amorphous In-Zn oxide (In:Zn = 2:1), O atom (bonded to 3 In and 1 Zn; 3.73 Å from the defect) at an O vacancy holding one H (charge +1; as H on metal; the missing O was bonded to 3 In and 1 Zn; nearest metals Zn at 2.2 Å, In at 2.2 Å, In at 2.3 Å, In at 2.3 Å and Zn at 3.4 Å)
functional: DFT (r2SCAN)
remark: such values missed their lab check; a learned potential made the glass; the sign means little, as η is near 1
¹⁷O QCC (C_Q): -1.08 MHz
asymmetry ηQ of the quadrupole coupling tensor: 0.98

amorphous InGaZnO4 of low density (5.24 g/cm³), O atom (bonded to 1 In, 1 Ga and 1 Zn; 3.01 Å from the defect) at interstitial H (charge -1; as H on metal; nearest metals Ga at 1.6 Å, In at 2.7 Å, Ga at 2.7 Å, Ga at 2.9 Å and Zn at 2.9 Å)
functional: DFT (r2SCAN)
remark: such values missed their lab check; a learned potential made the glass; usually not the lowest form at this charge
¹⁷O QCC (C_Q): 5.02 MHz
asymmetry ηQ of the quadrupole coupling tensor: 0.67

non-crystalline In–Ga–Zn oxide with [In]:[Ga]:[Zn] = 1:3:6, O atom (bonded to 3 Ga; 3.74 Å from the defect) at an O vacancy holding one H (charge +1; as H on metal; the missing O was bonded to 1 Ga and 3 Zn; nearest metals Zn at 1.7 Å, Zn at 1.9 Å, Zn at 2.2 Å, Ga at 2.9 Å and Zn at 2.9 Å)
functional: LAK on r2SCAN geometries
remark: such values missed their lab check; a learned potential made the glass
¹⁷O QCC (C_Q): 5.43 MHz

amorphous In-Ga-Zn oxide (In:Ga:Zn = 2:1:1), O atom (bonded to 1 In and 2 Ga at 1.87 to 2.12 Å), defect-free, quenched sample 2
functional: HSE06 on r2SCAN geometries
remark: such values missed their lab check; a learned potential made the glass
¹⁷O QCC (C_Q): 5.27 MHz

non-crystalline In–Ga–Zn oxide with [In]:[Ga]:[Zn] = 4:2:3, O atom (bonded to 4 In; to 3 In and 1 Zn without the defect; 3.71 Å from the defect) at an O vacancy holding one H (charge +1; as H on metal; the missing O was bonded to 2 In and 2 Ga; nearest metals Ga at 1.8 Å, Ga at 2.1 Å, In at 2.5 Å, In at 2.5 Å and Zn at 3.2 Å)
functional: LAK on r2SCAN geometries
remark: such values missed their lab check; a learned potential made the glass
¹⁷O QCC (C_Q): -2.28 MHz

amorphous In-Ga-Zn oxide (In:Ga:Zn = 1:1:4), O atom (bonded to 1 Ga and 3 Zn; 2.89 Å from the defect) at interstitial H (charge -1; as a hydroxyl; nearest metals Zn at 2.4 Å, Zn at 2.6 Å, Zn at 2.6 Å, Ga at 2.7 Å and In at 2.7 Å)
functional: HSE06 on r2SCAN geometries
remark: such values missed their lab check; a learned potential made the glass; the structure isn't a minimum in HSE06; it may ionize in a larger cell; metals trap two of the electrons, and in HSE06 such forms are almost never as stable as charge +1
¹⁷O QCC (C_Q): 2.56 MHz

non-crystalline In–Ga–Zn oxide with [In]:[Ga]:[Zn] = 1:3:2, O atom (bonded to 2 Ga and 1 Zn; 3.35 Å from the defect) at interstitial H (charge -1; as a hydroxyl; nearest metals Ga at 2.4 Å, Zn at 2.5 Å, Zn at 2.5 Å, Zn at 2.7 Å and Ga at 2.7 Å)
functional: HSE06 on r2SCAN geometries
remark: such values missed their lab check; a learned potential made the glass; metals trap two of the electrons, and in HSE06 such forms are almost never as stable as charge +1; includes a lasting rearrangement of the glass
¹⁷O QCC (C_Q): 5.47 MHz

non-crystalline In–Ga–Zn oxide with [In]:[Ga]:[Zn] = 1:2:1, O atom (bonded to 4 Zn at 1.85 to 2.00 Å), quenched, defect-free, sample ID 4
functional: HSE06 on r2SCAN geometries
remark: such values missed their lab check; a learned potential made the glass
¹⁷O QCC (C_Q): -2.06 MHz

a-InGaO (In:Ga = 3:1), O atom (bonded to 2 In and 1 Ga; 2.61 Å from the defect) at an O vacancy (charge +2; the missing O was bonded to 2 In and 2 Ga; nearest metals In at 2.2 Å, Ga at 2.4 Å, In at 2.5 Å, Ga at 2.6 Å and Ga at 3.4 Å)
functional: LAK on r2SCAN geometries
remark: such values missed their lab check; a learned potential made the glass; includes a lasting rearrangement of the glass
¹⁷O QCC (C_Q): 3.87 MHz

a-InGaO (In:Ga = 1:1), O atom (bonded to 2 In and 1 Ga; 3.21 Å from the defect) at an O vacancy (charge +2; the missing O was bonded to 2 In and 1 Ga; nearest metals Ga at 2.5 Å, In at 2.5 Å, In at 2.6 Å, Ga at 2.7 Å and In at 3.4 Å)
functional: LAK on r2SCAN geometries
remark: such values missed their lab check; a learned potential made the glass
¹⁷O QCC (C_Q): 5.71 MHz

Ga2O3 in the amorphous phase, O atom (bonded to 3 Ga; 3.10 Å from the defect) at an O vacancy (charge 0; the missing O was bonded to 3 Ga; nearest metals Ga at 1.5 Å, Ga at 1.6 Å, Ga at 2.2 Å, Ga at 3.4 Å and Ga at 3.5 Å)
functional: HSE06 on r2SCAN geometries
remark: such values missed their lab check; a learned potential made the glass
¹⁷O QCC (C_Q): 5.72 MHz

a-GaZnO (Ga:Zn = 1:5), O atom (bonded to 4 Zn at 1.88 to 2.06 Å), quenched, defect-free, sample ID 1
functional: HSE06 on r2SCAN geometries
remark: such values missed their lab check; a learned potential made the glass; the sign means little, as η is near 1
¹⁷O QCC (C_Q): 2.36 MHz

non-crystalline In–Ga–Zn oxide with [In]:[Ga]:[Zn] = 2:2:1, O atom (bonded to 2 In, 1 Ga and 1 Zn; 3.43 Å from the defect) at interstitial H (charge +1; as a hydroxyl; nearest metals Ga at 2.4 Å, In at 2.5 Å, Zn at 2.8 Å, Ga at 2.9 Å and In at 3.4 Å)
functional: HSE06 on r2SCAN geometries
remark: such values missed their lab check; a learned potential made the glass
¹⁷O QCC (C_Q): 3.16 MHz

non-crystalline In–Ga–Zn oxide with [In]:[Ga]:[Zn] = 3:1:2, O atom (bonded to 3 In and 1 Zn; 3.61 Å from the defect) at an O vacancy (charge 0; the missing O was bonded to 1 In and 3 Zn; nearest metals In at 1.7 Å, Zn at 2.0 Å, Zn at 2.3 Å, Zn at 2.5 Å and Zn at 3.4 Å)
functional: LAK on r2SCAN geometries
remark: such values missed their lab check; a learned potential made the glass; it may ionize in a larger cell
¹⁷O QCC (C_Q): 1.11 MHz

amorphous In-Zn oxide (In:Zn = 1:3), O atom (bonded to 2 In and 2 Zn; 3.07 Å from the defect) at an O vacancy (charge +2; the missing O was bonded to 2 In and 2 Zn; nearest metals In at 2.1 Å, Zn at 2.6 Å, Zn at 2.6 Å, In at 2.7 Å and Zn at 3.2 Å)
functional: DFT (r2SCAN)
remark: such values missed their lab check; a learned potential made the glass; includes a lasting rearrangement of the glass
¹⁷O QCC (C_Q): 1.07 MHz
asymmetry ηQ of the quadrupole coupling tensor: 0.16

non-crystalline In–Ga–Zn oxide with [In]:[Ga]:[Zn] = 5:1:3, O atom (neighbours Ga at 1.86 Å (which has 4 O), Zn at 1.93 Å (4 O), In at 2.03 Å (6 O); 3.53 Å from the defect) at interstitial H (charge -1; as H on metal; nearest metals Zn at 1.7 Å, Ga at 1.7 Å, Zn at 2.8 Å, Zn at 2.9 Å and Ga at 3.1 Å)
functional: DFT (r2SCAN)
remark: such values missed their lab check; a learned potential made the glass; usually not the lowest form at this charge; includes a lasting rearrangement of the glass
¹⁷O QCC (C_Q): 5.18 MHz
asymmetry ηQ of the quadrupole coupling tensor: 0.39

amorphous In2O3, O atom (bonded to 4 In; 3.74 Å from the defect) at an O vacancy (charge +2; the missing O was bonded to 4 In; nearest metals In at 2.0 Å, In at 2.4 Å, In at 2.5 Å, In at 2.7 Å and In at 3.2 Å)
functional: DFT (r2SCAN)
remark: such values missed their lab check; a learned potential made the glass; includes a lasting rearrangement of the glass
¹⁷O QCC (C_Q): 5.23 MHz
asymmetry ηQ of the quadrupole coupling tensor: 0.12

non-crystalline In–Ga–Zn oxide with [In]:[Ga]:[Zn] = 3:1:1, O atom (bonded to 1 In and 2 Ga; 2.70 Å from the defect) at an O vacancy holding one H (charge -1; as H on metal; the missing O was bonded to 2 In and 1 Zn; nearest metals Ga at 1.1 Å, Zn at 1.8 Å, Zn at 2.0 Å, In at 3.3 Å and Zn at 3.4 Å)
functional: HSE06 on r2SCAN geometries
remark: such values missed their lab check; a learned potential made the glass; it may ionize in a larger cell; metals trap two of the electrons, and in HSE06 such forms are almost never as stable as charge +1
¹⁷O QCC (C_Q): 6.12 MHz

amorphous In-Ga-Zn oxide (In:Ga:Zn = 1:4:1), O atom (bonded to 1 In, 1 Ga and 1 Zn at 1.87 to 2.21 Å), defect-free, quenched sample 1
functional: DFT (r2SCAN)
remark: such values missed their lab check; a learned potential made the glass
¹⁷O QCC (C_Q): 4.65 MHz
asymmetry ηQ of the quadrupole coupling tensor: 0.47